Computed values

low-cristobalite SiO₂(101) (single-silanol coverage: 4.9 nm⁻²), band of the O-H stretch of hydrogen-bonded OH bonded to Si (the higher in wavenumber of 2 such; one mode per cell) at the reacting site after the step O-H* + Hf(OiPr)4 → O-Hf(OiPr)3* + iPrOH, simulation cell of 1.6 nm² / r2SCAN+rVV10 (remark: the product may have lower forms) / mean internuclear distance r of the bonds taking part in the stretch 0.977 Å / bond-parallel Cartesian force constant k_∥ between the two bonded atoms 42.5 eV/Å² / hydrogen-bonded H···O separation 1.94 Å
hydroxyl-terminated monoclinic HfO₂(-111) with 2.3 terminal and 2.3 bridged OH per nm², band of the Hf-O stretch of OH bonded to two Hf (mixed with the bend of OH bonded to two Hf; antisymmetric Hf-O stretch of O bonded to four Hf; the lower in wavenumber of 2 such; one mode per cell) at the reacting site before the step O-H* + O-Hf(OH)3* → (O)2Hf(OH)2* + H2O (earlier: HfCl4 binds at O-H and loses Cl as HCl, then H2O replaces the grafted group's Cl with OH, releasing HCl (three times)), simulation cell of 1.3 nm² / r2SCAN+rVV10 / mean internuclear distance r of the bonds taking part in the stretch 2.174 Å / bond-parallel Cartesian force constant k_∥ between the two bonded atoms 5.4 eV/Å²
β-Si₃N₄(0001) functionalized with NH₂ at 6.0/nm² and NH at 6.0/nm², band of the Si-N stretch of NH2 bonded to Si (mixed with the motion of the slab's own bonds; the lower in wavenumber of 2 such; one mode per cell) at the reacting site after the step N-H* + Hf(NEtMe)4 → N-Hf(NEtMe)3* + HNEtMe, simulation cell of 1.5 nm² / PBEsol (remark: the product may have lower forms) / mean internuclear distance r of the bonds taking part in the stretch 1.754 Å
hydroxylated α-Al₂O₃(0001) with a bridging OH density of 15.3 nm⁻², band of the symmetric Al-C stretch of CH3 bonded to Al (3 modes per cell) at the reacting site after the step O-SiMe3* + Al2Me6 → O-Al2Me5* + SiMe4 (earlier: SiMe3(NMe2) binds at O-H and loses NMe2 as HNMe2), simulation cell of 1.4 nm² / rev-vdW-DF2 (remark: the product may have lower forms) / mean internuclear distance r of the bonds taking part in the stretch 1.993 Å
Si(100)-(2×1) surface made up of H–Si–Si–NH₂ dimers with all NH₂ groups on one side of the row, band of the Si-N stretch of NH2 bonded to Si (4 modes per cell), simulation cell of 1.2 nm² / PBEsol / mean internuclear distance r of the bonds taking part in the stretch 1.751 Å